Computed values

BaY2O4 in Pnma by hybrid DFT (HSE06) -> theoretical min. direct gap 4.86 eV, theoretical Eg (with SOC) 4.85 eV, density ρ 5.81 g/cm3, energy relative to competing phases -19 meV atom⁻¹
monoclinic Ga6Se7 in P21/m, monoclinic by hybrid DFT (HSE06) -> theoretical min. direct gap 1.53 eV
tetragonal Mg2SnGeP4 in I-4, tetragonal by hybrid DFT (HSE06) -> theoretical min. direct gap 2.27 eV
wadsleyite (Mg2SiO4) in Imma by hybrid DFT (HSE06) -> theoretical min. direct gap 6.64 eV; vs observed: Mg2SiO4 (forsterite, Pnma): band gap 8.4 eV (single crystal)
K2Nb3Cl9 in C2/m by hybrid DFT (HSE06) -> theoretical min. direct gap 1.64 eV, density ρ 2.95 g/cm3, energy relative to competing phases -40 meV atom⁻¹
monoclinic Hf3SnO8 in P2, monoclinic by hybrid DFT (HSE06) -> theoretical min. direct gap 5.70 eV
tetragonal bismuth oxysulfide in I4/mmm, tetragonal by hybrid DFT (HSE06) -> theoretical min. direct gap 2.36 eV
monoclinic CuZnGaSe3 in Cm, monoclinic by hybrid DFT (HSE06) -> theoretical min. direct gap 1.25 eV
CuMg2InSe4 in Cm by hybrid DFT (HSE06) -> theoretical min. direct gap 1.00 eV
orthorhombic ZrGeTe4 in Cmc21, orthorhombic by hybrid DFT (HSE06) -> theoretical min. direct gap 0.86 eV
monoclinic sodium dihydrogen phosphide in C2/c, monoclinic by hybrid DFT (HSE06) -> theoretical min. direct gap 3.26 eV
pseudobrookite-type Sc2TiO5 by r2SCANh -> theoretical min. direct gap 4.70 eV, density ρ 3.64 g/cm3, energy relative to competing phases 7 meV atom⁻¹